First-principles data

| formula | symmetry | theory | remark | result |
|---|---|---|---|---|
| orthorhombic Li2SiSe3 | Cmc2_1, orthorhombic | PBEsol | - | G_H 11.99 GPa; Young's modulus (Voigt–Reuss–Hill average) 31.97 GPa; highest zone-center phonon frequency of the computed cell 466.3 cm-1; Poisson's ratio (Voigt–Reuss–Hill average) 0.334; aggregate compressional wave velocity V_P 3.754 km/s; S-wave velocity of the polycrystalline material 1.876 km/s |
| CsRb2Cr3Se6 | Cm | r²SCAN | - | G_H 28.80 GPa; Young's modulus (Voigt–Reuss–Hill average) 71.83 GPa; largest on-site spin moment 3.140 μ_B; ΔH_mix relative to RbCrSe2 (R3m) and CsCrSe2 (R3m) 4.173 meV atom⁻¹; Poisson's ratio (Voigt–Reuss–Hill average) 0.247; aggregate compressional wave velocity V_P 4.108 km/s |
| Pt2CuIn | I4/mmm | PET-OMat-S (machine-learned potential) | - | G_H 55.10 GPa; Young's modulus (Voigt–Reuss–Hill average) 149.0 GPa; elastic modulus C11 223.1 GPa; elastic modulus C12 139.8 GPa; elastic modulus C13 139.1 GPa; elastic modulus C33 226.2 GPa |
| Sc3Pt3CuGe2 | P-62m | PET-MAD-S 1.6 (machine-learned potential) | - | G_H 57.12 GPa; Young's modulus (Voigt–Reuss–Hill average) 150.7 GPa; elastic modulus C11 222.2 GPa; elastic modulus C12 101.2 GPa; elastic modulus C13 100.7 GPa; elastic modulus C33 199.1 GPa |
| Hg5Se3Te2 | Imm2 | Stillinger-Weber (force field) | - | G_H 16.61 GPa; Young's modulus (Voigt–Reuss–Hill average) 44.62 GPa; Poisson's ratio (Voigt–Reuss–Hill average) 0.343; aggregate compressional wave velocity V_P 2.912 km/s; S-wave velocity of the polycrystalline material 1.423 km/s; Debye temperature from elastic wave velocities 152.7 K |
| HgMg2S2Se | Cm | PET-OMAD-S (machine-learned potential) | - | G_H 15.35 GPa; Young's modulus (Voigt–Reuss–Hill average) 41.99 GPa; Poisson's ratio (Voigt–Reuss–Hill average) 0.367; aggregate compressional wave velocity V_P 4.069 km/s; S-wave velocity of the polycrystalline material 1.863 km/s; Debye temperature from elastic wave velocities 215.1 K |
| tetragonal MgZrRh | P4/nmm, tetragonal | PET-OMAD-S (machine-learned potential) | - | G_H 47.35 GPa; Young's modulus (Voigt–Reuss–Hill average) 118.3 GPa; elastic modulus C11 146.1 GPa; elastic modulus C12 82.42 GPa; elastic modulus C13 50.16 GPa; elastic modulus C33 89.42 GPa |
| orthorhombic Fe2Co7Al3 | Immm, orthorhombic | PET-OMat-S (machine-learned potential) | - | G_H 85.68 GPa; Young's modulus (Voigt–Reuss–Hill average) 223.9 GPa; highest zone-center phonon frequency of the computed cell 354.3 cm-1; ΔH_mix relative to Fe3Al (Fm-3m) and Co3Al (Fm-3m) -92.89 meV atom⁻¹; Poisson's ratio (Voigt–Reuss–Hill average) 0.306; aggregate compressional wave velocity V_P 6.491 km/s |
| CaMg3F8 | Immm | PBEsol | - | G_H 37.56 GPa; Young's modulus (Voigt–Reuss–Hill average) 98.65 GPa; ΔH_mix relative to MgF2 (P42/mnm) and CaF2 (P42/mnm) 27.73 meV atom⁻¹; Poisson's ratio (Voigt–Reuss–Hill average) 0.313; aggregate compressional wave velocity V_P 6.759 km/s; S-wave velocity of the polycrystalline material 3.526 km/s |
| tetragonal Zr4Al | I4/m, tetragonal | EAM (force field) | - | G_H 21.59 GPa; Young's modulus (Voigt–Reuss–Hill average) 59.77 GPa; elastic modulus C11 108.1 GPa; elastic modulus C12 69.57 GPa; elastic modulus C13 80.98 GPa; elastic modulus C33 96.20 GPa |
| K2InGaS4 | Pc | MACE-MPA-0 (machine-learned potential) | - | G_H 13.56 GPa; Young's modulus (Voigt–Reuss–Hill average) 34.64 GPa; highest zone-center phonon frequency of the computed cell 360.0 cm-1; ΔH_mix relative to KInS2 (Pna21) and KGaS2 (Pna21) -1.138 meV atom⁻¹; Poisson's ratio (Voigt–Reuss–Hill average) 0.278; aggregate compressional wave velocity V_P 3.914 km/s |
| orthorhombic TaMn2Co3 | Cmmm, orthorhombic | MACE-MPA-0 (machine-learned potential) | - | G_H 73.48 GPa; Young's modulus (Voigt–Reuss–Hill average) 195.1 GPa; Poisson's ratio (Voigt–Reuss–Hill average) 0.328; aggregate compressional wave velocity V_P 5.331 km/s; S-wave velocity of the polycrystalline material 2.699 km/s; Debye temperature from elastic wave velocities 384.8 K |
| monoclinic Na2BaSrB2O6 | Cm, monoclinic | SevenNet-l3i5 (machine-learned potential) | - | G_H 28.57 GPa; Young's modulus (Voigt–Reuss–Hill average) 74.94 GPa; highest zone-center phonon frequency of the computed cell 1189 cm-1; ΔH_mix relative to NaBaBO3 (C2/m) and NaSrBO3 (C2/m) 4.783 meV atom⁻¹; Poisson's ratio (Voigt–Reuss–Hill average) 0.311; aggregate compressional wave velocity V_P 5.104 km/s |
| tetragonal IrNi3CuAl5 | P4mm, tetragonal | MACE-MPA-0 (machine-learned potential) | - | G_H 72.96 GPa; Young's modulus (Voigt–Reuss–Hill average) 192.5 GPa; elastic modulus C11 237.0 GPa; elastic modulus C12 149.1 GPa; elastic modulus C13 150.3 GPa; elastic modulus C33 222.7 GPa |
| orthorhombic K2CrOF5 | Cmcm, orthorhombic | PBEsol | - | G_H 8.34 GPa; Young's modulus (Voigt–Reuss–Hill average) 21.77 GPa; largest on-site spin moment 0.836 μ_B; Poisson's ratio (Voigt–Reuss–Hill average) 0.306 |
| tetragonal Nb3ZnMgIn | I4/mmm, tetragonal | PET-OMat-S (machine-learned potential) | - | G_H 39.47 GPa; Young's modulus (Voigt–Reuss–Hill average) 106.9 GPa; highest zone-center phonon frequency of the computed cell 280.9 cm-1; ΔH_mix relative to Nb3ZnIn2 (P4/mmm) and Nb3ZnMg2 (P4/mmm) -66.86 meV atom⁻¹; Poisson's ratio (Voigt–Reuss–Hill average) 0.354 |
| orthorhombic MnCo2Ga8 | Cmmm, orthorhombic | PET-OMat-S (machine-learned potential) | - | G_H 43.54 GPa; Young's modulus (Voigt–Reuss–Hill average) 110.6 GPa; Poisson's ratio (Voigt–Reuss–Hill average) 0.271; aggregate compressional wave velocity V_P 4.537 km/s; S-wave velocity of the polycrystalline material 2.544 km/s; Debye temperature from elastic wave velocities 331.8 K |
| SrGe2Sb2 | C2/m | r²SCAN | - | G_H 24.83 GPa; Young's modulus (Voigt–Reuss–Hill average) 61.86 GPa; Poisson's ratio (Voigt–Reuss–Hill average) 0.246; aggregate compressional wave velocity V_P 3.655 km/s; S-wave velocity of the polycrystalline material 2.121 km/s; Debye temperature from elastic wave velocities 229.0 K |
| orthorhombic Mg2YAu | Cmcm, orthorhombic | PET-OMAD-S (machine-learned potential) | - | G_H 22.51 GPa; Young's modulus (Voigt–Reuss–Hill average) 60.05 GPa; Poisson's ratio (Voigt–Reuss–Hill average) 0.334; aggregate compressional wave velocity V_P 3.809 km/s; S-wave velocity of the polycrystalline material 1.901 km/s; Debye temperature from elastic wave velocities 225.6 K |
| tetragonal K3RbLi4Te4 | I4mm, tetragonal | HSE06 | - | G_H 12.12 GPa; Young's modulus (Voigt–Reuss–Hill average) 30.27 GPa; ΔH_mix relative to RbLiTe (P4/nmm) and KLiTe (P4/nmm) 2.259 meV atom⁻¹; Poisson's ratio (Voigt–Reuss–Hill average) 0.248; aggregate compressional wave velocity V_P 3.290 km/s; S-wave velocity of the polycrystalline material 1.903 km/s |
| Ca2Ag | P-62m | PET-OMat-S (machine-learned potential) | - | G_H 12.31 GPa; Young's modulus (Voigt–Reuss–Hill average) 32.23 GPa; elastic modulus C11 41.75 GPa; elastic modulus C12 19.91 GPa; elastic modulus C13 23.31 GPa; elastic modulus C33 36.59 GPa |
| tetragonal Y8CuAu5Zn2 | I4/mmm, tetragonal | MACE-MPA-0 (machine-learned potential) | - | G_H 33.25 GPa; Young's modulus (Voigt–Reuss–Hill average) 86.72 GPa; highest zone-center phonon frequency of the computed cell 144.4 cm-1; ΔH_mix relative to Y4Au3Zn (P4/mmm) and Y4Cu3Zn (P4/mmm) 0.881 meV atom⁻¹; Poisson's ratio (Voigt–Reuss–Hill average) 0.304; aggregate compressional wave velocity V_P 3.734 km/s |
| monoclinic NbW2Mo8 | C2/m, monoclinic | PET-OMat-S (machine-learned potential) | - | G_H 113.0 GPa; Young's modulus (Voigt–Reuss–Hill average) 294.6 GPa; Poisson's ratio (Voigt–Reuss–Hill average) 0.304; aggregate compressional wave velocity V_P 5.892 km/s; S-wave velocity of the polycrystalline material 3.128 km/s; Debye temperature from elastic wave velocities 412.5 K |
| monoclinic YHOS | P2_1/m, monoclinic | r²SCAN | - | G_H 34.14 GPa; Young's modulus (Voigt–Reuss–Hill average) 88.89 GPa; Poisson's ratio (Voigt–Reuss–Hill average) 0.302; aggregate compressional wave velocity V_P 5.701 km/s; S-wave velocity of the polycrystalline material 3.037 km/s; Debye temperature from elastic wave velocities 405.4 K |
| Li2Mg2BiAs | P-4m2 | PET-OMAD-S (machine-learned potential) | - | G_H 27.17 GPa; Young's modulus (Voigt–Reuss–Hill average) 65.76 GPa; ΔH_mix relative to LiMgAs (F-43m) and LiMgBi (F-43m) 25.53 meV atom⁻¹; Poisson's ratio (Voigt–Reuss–Hill average) 0.210; aggregate compressional wave velocity V_P 4.157 km/s; S-wave velocity of the polycrystalline material 2.519 km/s |
| rhombohedral SrAu4CuGa2 | R-3m, rhombohedral | PET-OMat-S (machine-learned potential) | - | G_H 16.60 GPa; Young's modulus (Voigt–Reuss–Hill average) 45.91 GPa; elastic modulus C11 115.7 GPa; elastic modulus C12 67.01 GPa; elastic modulus C13 43.48 GPa; elastic modulus C33 73.76 GPa |
| MgCdZn2O4 | I-4m2 | MACE-MPA-0 (machine-learned potential) | - | G_H 60.06 GPa; Young's modulus (Voigt–Reuss–Hill average) 158.8 GPa; elastic modulus C11 202.3 GPa; elastic modulus C12 106.5 GPa; elastic modulus C13 122.7 GPa; elastic modulus C33 233.6 GPa |
| orthorhombic NaTl3Br4 | Cmmm, orthorhombic | MACE-MPA-0 (machine-learned potential) | - | G_H 5.96 GPa; Young's modulus (Voigt–Reuss–Hill average) 16.15 GPa; Poisson's ratio (Voigt–Reuss–Hill average) 0.355 |
| monoclinic arsenic telluride | C2/m, monoclinic | r²SCAN+D3(BJ) | - | G_H 23.41 GPa; Young's modulus (Voigt–Reuss–Hill average) 57.33 GPa; Poisson's ratio (Voigt–Reuss–Hill average) 0.225 |
| La2PtAl | R3m | MACE-MPA-0 (machine-learned potential) | - | G_H 22.35 GPa; Young's modulus (Voigt–Reuss–Hill average) 58.43 GPa; elastic modulus C11 103.0 GPa; elastic modulus C12 49.74 GPa; elastic modulus C13 35.04 GPa; elastic modulus C33 49.92 GPa |
| trigonal RbCdInI6 | P312, trigonal | MACE-MPA-0+D3(BJ) (machine-learned potential) | doubtful: it relaxed to a cell whose proportions differ from the given one's by over 8% | G_H 3.58 GPa; Young's modulus (Voigt–Reuss–Hill average) 9.89 GPa; elastic modulus C11 26.96 GPa; elastic modulus C12 16.35 GPa; elastic modulus C13 10.54 GPa; elastic modulus C33 12.38 GPa |
| cubic H4NCl | P-43m, cubic | vdW-DF3-opt2 | - | G_H 15.61 GPa; Young's modulus (Voigt–Reuss–Hill average) 39.59 GPa; elastic modulus C11 48.76 GPa; elastic modulus C12 18.30 GPa; elastic modulus C44 15.87 GPa; Poisson's ratio (Voigt–Reuss–Hill average) 0.268 |